formula & space group & system & functional & remark & result \\
\hline
Si & - & complex formed by Sb at a substitutional site and S at a substitutional site, charge 0, spin 1/2, about C3v symmetry, nucleus: Si with 4 Si at 2.34 to 2.36 Å, 5.83 Å from the atom with the most spin, mean of 3 alike & PBEsol on HSE06 geometries & the cell is far too small for this state & net spin within the atom's Voronoi cell 0.005 electrons \\
α-cristobalite SiO2(101) with 4.9 single silanols per nm² & - & band of the antisymmetric deformation of CH3 bonded to C (6 modes per cell) at the reacting site after the step O-H* + Hf(OEt)4 → O-Hf(OEt)3* + EtOH, 1.6 nm² cell & rev-vdW-DF2 & not checked against measurements; the product may have lower forms & infrared intensity I$_{⊥}$ (per cell, field perpendicular to the surface plane) 4.6 km/mol \\
wurtzite AlN & P63mc & Mg on Al's site next to Y on Al's site, charge +1, spin 1, about C1 symmetry, nucleus: Y with 5 N at 2.14 to 2.83 Å, part of the defect, 2.19 Å from the atom with the most spin & hybrid DFT (HSE06) & - & net spin within the atom's Voronoi cell 0.055 electrons; N$_{s}$↑ − N$_{s}$↓ in the atom's PAW sphere 0.002 electrons; site-projected net spin of p character (PAW sphere) 0.070 electrons; d-projected spin magnetization within the atom's PAW sphere 0.065 electrons; f component of the site's PAW-sphere spin magnetisation 0.008 electrons \\
a-GaZnO (Ga:Zn = 1:1) & - & O atom (bonded to 1 Ga and 3 Zn; to 1 Ga and 2 Zn without the defect; 2.76 Å from the defect) at an O vacancy with one H 3.9 Å away (charge -1; as H on metal; the missing O was bonded to 3 Ga; the metals nearest to the vacant site are Ga at 1.3 Å, Ga at 1.5 Å, Zn at 1.8 Å, Zn at 3.2 Å and Zn at 3.3 Å) & DFT (r2SCAN) & such values missed their lab check; a learned potential made the glass; metals trap two of the electrons & NQCC C_Q for ¹⁷O 4.23 MHz; EFG asymmetry parameter η 0.30 \\
amorphous phase of In-Ga-Zn-O with 2:3:1 cation stoichiometry & - & Ga atom (bonded to 5 O; to 4 O without the defect; 3.92 Å from the defect) at interstitial H (charge -1; as a hydroxyl; nearest metals Zn at 2.3 Å, Zn at 2.4 Å, In at 2.6 Å, Ga at 2.6 Å and Ga at 2.7 Å) & LAK on r2SCAN geometries & such values missed their lab check; a learned potential made the glass; metals trap two of the electrons, and in HSE06 such forms are almost never as stable as charge +1; includes a lasting rearrangement of the glass; the sign means little, as η is near 1 & NQCC C_Q for Ga-71 -15.8 MHz \\
4H-SiC & - & complex formed by an O interstitial defect and S at the C position, 4H polytype, charge +1, spin 1/2, on the quasi-cubic site of C, about C1 symmetry, nucleus: S with 4 Si at 2.17 to 2.30 Å, part of the defect, 5.59 Å from the atom with the most spin & PBEsol on HSE06 geometries & this charge is never the stable one & ³³S NQCC 6.52 MHz; net spin within the atom's Voronoi cell 0.001 electrons \\
ZnO & - & complex formed by N at the O position and Ag at the Zn position, charge +1, spin 1/2, about Cs symmetry, nucleus: Zn with 4 O at 1.92 to 2.10 Å, 2.83 Å from the atom with the most spin, mean of 2 alike & hybrid DFT (HSE06) & this charge is never the stable one; the ground state is unsure & ⁶⁷Zn quadrupolar coupling constant C$_{Q}$ 37.7 MHz; EFG asymmetry parameter η 0.19; net spin within the atom's Voronoi cell 0.013 electrons; N$_{s}$↑ − N$_{s}$↓ in the atom's PAW sphere 0.002 electrons; site-projected net spin of p character (PAW sphere) 0.006 electrons; d-projected spin magnetization within the atom's PAW sphere 0.006 electrons \\
monoclinic HfO$_{2}$ & P2$_{1}$/c, No. 14 & F at the O position, threefold-coordinated O site, -1 charge state & r2SCAN + T-matrix & not checked against measurements; the defect's scattering is probably a little low; a charged defect's resonance can depend on the cell's size; the change in the bonds probably reaches beyond the atoms calculated; the host's anharmonic force constants fit less well than usual; sensitive to a small gap between the defect's levels & lowest resonant phonon-scattering frequency, sharp or broad, from the scattering phase shifts 5.6 THz \\
single Ga adatom on the Hf(0001) surface & - & - & RPBE & the same calculation in r2SCAN+rVV10 missed its lab check on barriers; the slab's magnetism may be an artefact & ΔE$_{hop}$, easy direction 0.222 eV \\
AlP (F-43m) with Cd on 6.25% of the Al sites (1.5×10²¹ cm⁻³) & - & periodic array of neutral dopants, at the undoped r2SCAN lattice, no spin-orbit coupling & DFT (r2SCAN) & not checked against measurements & Fermi-surface spectral weight of the unfolded band 58 %; Cd band character at E$_{F}$ 8.6 %; percentage contribution of the replaced atom to the undoped band at the Fermi level 1.1 % \\
oxygen vacancy near the HfO$_{2}$/GaAs(110) interface & - & 0.8 Å into the amorphous HfO2 from interface 1, the upper (110) face of GaAs against HfO2, at a site bonded to 1 Ga + 2 Hf & hybrid DFT (HSE06) & one site in one model; one charge is only metastable; a lower structure may be missing; this method missed its lab check; includes rebonding & ε$_{vert}$(+2→+1) − E$_{VBM}$(GaAs) 0.53 eV; relaxation energy after the vertical transition from charge +2 to +1 0.69 eV; ΔQ = (Σ m$_{i}$ ΔR_i²)^½ between charge states +2 and +1 6.2 amu^½ Å \\
hydroxylated m-ZrO$_{2}$(001) with 7.5 bridging OH/nm² & - & band of the O-H stretch of OH bonded to two Zr (3 modes per cell) at the reacting site before the step O-H* + MoO2Cl2 → O-MoO2Cl* + HCl, 1.1 nm² supercell & rev-vdW-DF2 & - & average length of the stretching bonds 0.972 Å \\
Re & P6$_{3}$/mmc, No. 194 & free-standing wire, 0.77 nm across and running along [10$\bar{1}$0],, longitudinal transport at 300 K, 15 atoms per period & PBEsol + non-self-consistent spin-orbit coupling on rescaled r2SCAN geometries & not checked against measurements & ballistic conductance for a Fermi level shift of -0.2 eV 3.14 G₀; ballistic conductance for a Fermi level shift of -0.1 eV 2.91 G₀; ballistic conductance for a Fermi level shift of +0.1 eV 3.90 G₀; ballistic conductance for a Fermi level shift of +0.2 eV 4.67 G₀ \\
Al(C2H5)3 adsorbed on Al-terminated θ-CuAl2(001) precovered with 3.3 (Cp) per nm² & - & 1.83 nm² surface supercell & RPBE//rev-vdW-DF2 & the same calculation in rev-vdW-DF2 missed its lab check on clean surfaces & adsorption energy ΔE$_{ads}$ (exothermic negative) 0.21 eV \\
cubic diamond (C) & - & In at a substitutional site, charge 0, spin 1/2, about C3v symmetry, nucleus: C with 4 C at 1.52 to 1.55 Å, 2.27 Å from the atom with the most spin, mean of 3 alike & hybrid DFT (HSE06) & - & ¹³C hyperfine A-tensor eigenvalue closest to zero 23.6 MHz; intermediate-magnitude principal value of the ¹³C hyperfine tensor 23.9 MHz; principal ¹³C hyperfine coupling constant of largest magnitude 41.2 MHz; core polarisation term of the ¹³C isotropic HFCC -5.58 MHz \\
amorphous phase of In-Ga-Zn-O with 5:1:3 cation stoichiometry & - & Zn atom (bonded to 4 O; 3.31 Å from the defect) at an O vacancy holding two H (charge +2; as one H on metal and a hydroxyl; the missing O was bonded to 2 In and 2 Zn; nearest metals In at 1.9 Å, Zn at 2.1 Å, Zn at 2.2 Å, In at 2.6 Å and Zn at 3.7 Å) & DFT (r2SCAN) & such values missed their lab check; a learned potential made the glass; the sign means little, as η is near 1 & C_Q(⁶⁷Zn) 22.4 MHz; EFG asymmetry parameter η 0.98 \\
an O vacancy near the interface of amorphous Al2O3 on SnO(001) & - & 3.8 Å into the amorphous Al2O3 from interface 2, at a site bonded to 3 Al & TASK & one site in one model; shallow levels aren't counted & thermodynamically stable charge state for all Fermi levels in the SnO gap 0.00 e \\
Cu_5/θ-TaN(0001) with 1 ML NH occupying the next N sites & - & lowest-lying isomer found, unreacted with the support & DFT (PBEsol) & the same calculation in r2SCAN+rVV10 missed its lab check; rests on an intact structure that is metastable against reacting with the surface; an idealized termination & energy to split into supported clusters of 3 and 2 atoms 0.99 eV \\
Ti$_{3}$SiC$_{2}$ & P6$_{3}$/mmc, No. 194 & Na diffusing by the vacancy mechanism, substituting for Si, as a complex with a vacant Si site & DFT (r2SCAN) & not checked against measurements & solute–vacancy binding energy (positive = attractive) -0.08 eV \\
O-decorated As vacancy near the Al$_{2}$O$_{3}$ interface on the Ga-terminated GaAs(001) surface & - & GaAs side, 1.7 Å from interface 1, i.e. the upper (001) face of GaAs with cation termination meeting Al$_{2}$O$_{3}$ & hybrid DFT (HSE06) & one site in one model; the defect moves or rebonds away from this site; includes a wider rearrangement of the stack; not checked against measurements & E$_{b}$(O) at constant q = 0 (vs. free O atom, E$_{b}$ > 0 means bound) 5.69 eV \\
clean Rh(111) & - & band of the wag of NH2 bonded to two Rh (2 modes per cell) at the reacting site after the step N2H4 → NH2* + NH2* (N2H4 dissociates at its N-N bond), 1.0 nm² supercell & DFT (PBEsol) & not checked against measurements; the product may have lower forms & infrared intensity I$_{⊥}$ (per cell, field perpendicular to the surface plane) 0.0 km/mol \\
amorphous HfO$_{2}$ film on amorphous In$_{2}$O$_{3}$ & - & O atom (bonded to 3 Hf at 2.15 to 2.60 Å and 1 In at 2.18 Å; 2.3 Å from the defect's centre; 0.4 Å into the amorphous HfO2 from the interface) at an O vacancy (charge +2; at the interface) in a stack & HSE06 ΔSCF & atoms' shifts narrowly missed their lab check; one small model of the interface; includes a wider rearrangement of the stack & ΔE$_{B}$(O 1s) relative to the same atom in the defect-free system 0.63 eV \\
heavily silicon-doped BP (F-43m, 1.3×10²¹ dopant atoms/cm³ on 3.12% of the phosphorus sites) & - & periodically doped with neutral impurities, r2SCAN cell parameters from before doping, excluding SOC & TASK on r2SCAN geometries & not checked against measurements & depth of the Fermi level below the VBM 0.381 eV; ε$_{c}$ − ε$_{F}$ 1.768 eV \\
polar orthorhombic (Pca21) Hf$_{0.5}$Zr$_{0.5}$O$_{2}$ with Ce on 12.5% of the cation sites & - & (111) epitaxial film, +2% biaxial strain, alloy modeled by one Hf$_{14}$Zr$_{14}$Ce$_{4}$O$_{64}$ SQS & r2SCAN+rVV10 & - & average Bader charge of Ce 2.42 e; average Bader charge of Hf 2.73 e \\
a-InGaO (In:Ga = 1:5) & - & Ga atom (bonded to 5 O; 3.10 Å from the defect) at an O vacancy with one H 3.0 Å away (charge -1; as H on metal; the missing O was bonded to 3 Ga; the metals nearest to the vacant site are Ga at 1.4 Å, Ga at 1.7 Å, Ga at 2.2 Å, Ga at 3.5 Å and Ga at 3.5 Å) & DFT (r2SCAN) & such values missed their lab check; a learned potential made the glass; metals trap two of the electrons, and in HSE06 such forms are almost never as stable as charge +1; includes a lasting rearrangement of the glass & NQCC C_Q for Ga-71 9.2 MHz; EFG asymmetry parameter η 0.81 \\
zircon-type HfSiO$_{4}$ & - & Sb at the Hf position, total magnetic moment 1 μB for q = 0 and 0 μB for q = -1 & DD-r2SCAN & one charge is never the lowest (negative U) & trap level E$_{t}$ − E$_{v}$ (0/-1) 3.94 eV; trap depth E$_{c}$ − E$_{t}$ (0/-1) 4.65 eV \\
YAl3N4 & Cm & Se on N's site, an ordered alloy, on the 2a site with 4 Al neighbours at a mean 2.02 Å & DD-RSH-CAM & this method missed its lab check & highest stable charge q 1 e; minimum stable charge q$_{min}$ 0.00 e \\
a-GaZnO (Ga:Zn = 1:5) & - & O atom (bonded to 4 Zn at 1.95 to 2.03 Å) (the lower in coupling of 2 such), defect-free quenched configuration #7 & DFT (r2SCAN) & such values missed their lab check; a learned potential made the glass & NQCC C_Q for ¹⁷O -1.64 MHz; EFG asymmetry parameter η 0.76 \\
clean (010) surface of β-Ga$_{2}$O$_{3}$ & - & Cl atom (in Cl3Hf; bonded to Hf) of reacted HfCl4 (split into Cl3Hf (on Ga and O) and Cl (on Ga)), at a coverage of 0.73/nm² & HSE06 ΔSCF on r2SCAN+rVV10 geometries & its lab check passed, but had no case like this; the surface is metastable, as it has a lower form; other products may be lower & Cl 2p3/2 binding energy (referenced to the vacuum level of the adsorbate-free surface, calibrated to one measured line) 203.72 eV \\
HfZrO4 & Pc & Au on Hf's site, polar orthorhombic phase, Hf and Zr in alternate (001) planes, charge -2, spin 1/2, about C1 symmetry, nucleus: O with 2 Zr at 2.13 to 2.19 Å, 1 Hf at 2.20 Å and 1 Au at 2.22 Å, 2.22 Å from the atom with the most spin & hybrid DFT (HSE06) & - & smallest-magnitude principal value of the ¹⁷O hyperfine tensor -47.8 MHz; ¹⁷O A-tensor eigenvalue of intermediate magnitude -47.9 MHz; largest-magnitude principal value of the ¹⁷O hyperfine tensor -91.1 MHz; core-polarization contribution to the ¹⁷O isotropic hyperfine coupling constant 11.5 MHz \\
wet-etch step in which HF in water breaks the Si-O bond of the SiO$_{2}$ cluster model Si(OH)F$_{2}$-OSiH$_{3}$ & - & no additional explicit waters, 1 M etchant, associative pathway & ωB97M-V/SMD//B3LYP-D4 & this method missed its lab check & ΔE‡_elec(gas) contribution to ΔG‡ (25 °C) 74.6 kJ/mol; continuum solvation contribution to ΔG‡ at 25 °C -15.6 kJ/mol; ΔZPE‡ at 25 °C 3.3 kJ/mol; thermal contribution to the activation enthalpy (excluding zero-point energy) at 25 °C -3.9 kJ/mol; entropy correction (-TΔS) to the Gibbs activation energy at 25 °C 36.5 kJ/mol \\
an extra O atom in amorphous Cu50Ta50 & - & in one cell, at the highest saddle of the easiest endless path, with nearby atoms Ta 2.00, Ta 2.01, Ta 2.04, Ta 2.13 Å away & DFT (r2SCAN) & a learned potential made the glass & Bader charge Q$_{B}$ of oxygen -1.33 e; approximate partial volume of O 7.5 Å^3; maximum host-atom displacement (Ta atom) 0.50 Å \\